Computed values

Si(111), with one H on each top Si atom, etch step (*Si)SiHCl2 + HF(g) → *SiH + SiHCl2F(g) (HF breaking the last Si-Si back bond), 1.15 nm² cell; HSE06-D3(BJ)//r2SCAN+rVV10 with a ωB97M-V cluster correction (remark: not checked against measurements); pre-reaction adsorption energy (negative = favorable): -0.19 eV; net energy change from isolated reactants to isolated products: -1.04 eV; final-state energy relative to the separated reactants (products still adsorbed): -1.31 eV; desorption energy E_des of the volatile product: 0.27 eV
hydroxylated (101) surface of α-cristobalite SiO2, 4.9 OH nm⁻², all single silanols, reaction O-Si(SiCl3)Cl2* + NH3 → O-Si(SiCl3)Cl(NH2)* + HCl (co-reactant's ligand exchange; following O-H* + Si2Cl6 → O-Si(SiCl3)Cl2* + HCl; the grafted Si is bonded to one O of the surface; SiCl3 = trichlorosilyl), 1.63 nm² cell; HSE06-D3(BJ)//r2SCAN+rVV10 (remark: not checked against measurements); adsorption energy prior to reaction, negative for binding: -0.91 eV; E(separated products) − E(separated reactants): 0.18 eV; reaction energy excluding product desorption (separated reactants to adsorbed products): -0.31 eV; desorption energy E_des (gaseous product): 0.49 eV
Cl-covered Si(001)-2×1, reaction GeH2(g) + Cl* → GeH2Cl* (insertion in a surface bond) at a surface Ge atom next to Si, 2.36 nm² cell; rev-vdW-DF2//r2SCAN+rVV10 (remark: not checked against measurements); adsorption energy prior to reaction, negative for binding: -0.53 eV; reaction energy relative to the separated reactants: -1.92 eV
otherwise H-saturated Ge(001)(2×1), reaction SiH3Cl(g) → SiH3* + Cl* (dissociative adsorption) at the two atoms of one dimer (bare Ge and bare Ge), 2.56 nm² cell; HSE06-D3(BJ)//r2SCAN+rVV10 with a ωB97M-V cluster correction (remark: not checked against measurements); adsorption energy prior to reaction, negative for binding: -0.50 eV; reaction energy relative to the separated reactants: -1.68 eV